{"compound": "Sc₈Ru₂Al", "space_group": "Cm, no. 8", "system": "W-for-Sc substitution (W_Sc) (5-fold site), 1 in every 24 substituted", "method": "rev-vdW-DF2", "remark": "doubtful: it includes the strain energy of another functional's geometry", "substitution energy [eV]": 1.75}